First-principles data

## V_O in a-In-Zn-O (In:Zn = 2:1), EF at the CBM, referenced to ½O2
HISS results
remark: a learned potential made the glass; not checked against measurements
standard deviation over samples of the lowest formation energy plus long-range migration barrier (charge +2): 0.23 eV

## V_O in a-In-Zn-O (In:Zn = 1:1), EF at the CBM, referenced to ½O2
DFT (r2SCAN) results
remark: a learned potential made the glass; not checked against measurements
standard deviation over samples of the lowest formation energy plus long-range migration barrier (charge +2): 0.25 eV

## interstitial H in a-InGaZnO4 at a reduced density of 5.24 g/cm³, EF at the CBM, referenced to ½H2
DD-PBE0 results
remark: a learned potential made the glass; the activation energy is too high, to judge by measurements
standard deviation over samples of the lowest formation energy plus long-range migration barrier (charge +1): 0.16 eV

## hydrogen interstitial defect in a-In-Zn-O, In/Zn = 1/2, EF at the CBM, referenced to ½H2
HISS results
remark: a learned potential made the glass; the activation energy is too high, to judge by measurements
standard deviation over samples of the lowest formation energy plus long-range migration barrier (charge +1): 0.10 eV

## O vacancy in amorphous In–Ga–Zn–O with a cation ratio In:Ga:Zn of 1:4:1, EF at the CBM, referenced to ½O2
hybrid DFT (HSE06) results
remark: a learned potential made the glass; not checked against measurements
standard deviation over samples of the lowest formation energy plus long-range migration barrier (charge +2): 0.31 eV

## hydrogen interstitial defect in a-In-Ga-O, In/Ga = 1/2, EF at the CBM, referenced to ½H2
DD-PBE0 results
remark: a learned potential made the glass; the activation energy is too high, to judge by measurements
standard deviation over samples of the lowest formation energy plus long-range migration barrier (charge +1): 0.10 eV

## V_O in a-In-Ga-O (In:Ga = 2:1), EF at the CBM, referenced to ½O2
HISS results
remark: a learned potential made the glass; not checked against measurements
standard deviation over samples of the lowest formation energy plus long-range migration barrier (charge +2): 0.35 eV

## V_O in a-In-Zn-O (In:Zn = 5:1), EF at the CBM, referenced to ½O2
DFT (r2SCAN) results
remark: a learned potential made the glass; not checked against measurements
standard deviation over samples of the lowest formation energy plus long-range migration barrier (charge +2): 0.31 eV

## O vacancy in amorphous In–Ga–Zn–O with a cation ratio In:Ga:Zn of 5:1:6, EF at the CBM, referenced to ½O2
HISS results
remark: a learned potential made the glass; not checked against measurements
standard deviation over samples of the lowest formation energy plus long-range migration barrier (charge +2): 0.35 eV

## O vacancy in amorphous In–Ga–Zn–O with a cation ratio In:Ga:Zn of 1:1:4, EF at the CBM, referenced to ½O2
DFT (r2SCAN) results
remark: a learned potential made the glass; not checked against measurements
standard deviation over samples of the lowest formation energy plus long-range migration barrier (charge +2): 0.17 eV

## interstitial H in amorphous In-Ga-Zn oxide (In:Ga:Zn = 4:1:1), Fermi level at the conduction band minimum, against ½H2
HISS results
remark: a learned potential made the glass; the activation energy is too high, to judge by measurements
standard deviation over samples of the lowest formation energy plus long-range migration barrier (charge +1): 0.07 eV

## an O vacancy in amorphous In-Zn oxide (In:Zn = 1:3), Fermi level at the conduction band minimum, against ½O2
DD-PBE0 results
remark: a learned potential made the glass; not checked against measurements
standard deviation over samples of the lowest formation energy plus long-range migration barrier (charge +2): 0.31 eV

## an O vacancy in amorphous In-Ga oxide (In:Ga = 1:5), Fermi level at the conduction band minimum, against ½O2
DFT (r2SCAN) results
remark: a learned potential made the glass; not checked against measurements
standard deviation over samples of the lowest formation energy plus long-range migration barrier (charge +2): 0.17 eV

## an O vacancy in amorphous Ga-Zn oxide (Ga:Zn = 1:2), Fermi level at the conduction band minimum, against ½O2
HSE06 (relaxed in HSE06) results
remark: a learned potential made the glass; not checked against measurements
standard deviation over samples of the lowest formation energy plus long-range migration barrier (charge +2): 0.15 eV

## hydrogen interstitial defect in a-In-Ga-O, In/Ga = 1/1, EF at the CBM, referenced to ½H2
hybrid DFT (HSE06) results
remark: a learned potential made the glass; the activation energy is too high, to judge by measurements
standard deviation over samples of the lowest formation energy plus long-range migration barrier (charge +1): 0.10 eV

## interstitial H in amorphous Ga-Zn oxide (Ga:Zn = 2:1), Fermi level at the conduction band minimum, against ½H2
DFT (r2SCAN) results
remark: a learned potential made the glass; the activation energy is too high, to judge by measurements
standard deviation over samples of the lowest formation energy plus long-range migration barrier (charge +1): 0.15 eV

## H interstitial in amorphous In-Ga-Zn-O (In:Ga:Zn = 2:1:2), EF at the CBM, referenced to ½H2
HISS results
remark: a learned potential made the glass; the activation energy is too high, to judge by measurements
standard deviation over samples of the lowest formation energy plus long-range migration barrier (charge +1): 0.16 eV

## interstitial H in amorphous In-Ga-Zn oxide (In:Ga:Zn = 1:1:2), Fermi level at the conduction band minimum, against ½H2
hybrid DFT (HSE06) results
remark: a learned potential made the glass; the activation energy is too high, to judge by measurements
standard deviation over samples of the lowest formation energy plus long-range migration barrier (charge +1): 0.07 eV

## amorphous Ga2O3 with an O vacancy, EF at the CBM, referenced to ½O2
DFT (r2SCAN) results
remark: a learned potential made the glass; not checked against measurements
standard deviation over samples of the lowest formation energy plus long-range migration barrier (charge +2): 0.30 eV

## H interstitial in amorphous In2O3, EF at the CBM, referenced to ½H2
DD-PBE0 results
remark: a learned potential made the glass; the activation energy is too high, to judge by measurements
standard deviation over samples of the lowest formation energy plus long-range migration barrier (charge +1): 0.08 eV

## H interstitial in amorphous In-Ga-Zn-O (In:Ga:Zn = 1:3:2), EF at the CBM, referenced to ½H2
HSE06 (relaxed in HSE06) results
remark: a learned potential made the glass; the activation energy is too high, to judge by measurements
standard deviation over samples of the lowest formation energy plus long-range migration barrier (charge +1): 0.08 eV

## H interstitial in amorphous In-Ga-Zn-O (In:Ga:Zn = 2:3:1), EF at the CBM, referenced to ½H2
DD-PBE0 results
remark: a learned potential made the glass; the activation energy is too high, to judge by measurements
standard deviation over samples of the lowest formation energy plus long-range migration barrier (charge +1): 0.14 eV

## O vacancy in amorphous In–Ga–Zn–O with a cation ratio In:Ga:Zn of 3:2:1, EF at the CBM, referenced to ½O2
DFT (r2SCAN) results
remark: a learned potential made the glass; not checked against measurements
standard deviation over samples of the lowest formation energy plus long-range migration barrier (charge +2): 0.23 eV

## V_O in a-In-Zn-O (In:Zn = 1:5), EF at the CBM, referenced to ½O2
DFT (r2SCAN) results
remark: a learned potential made the glass; not checked against measurements
standard deviation over samples of the lowest formation energy plus long-range migration barrier (charge +2): 0.20 eV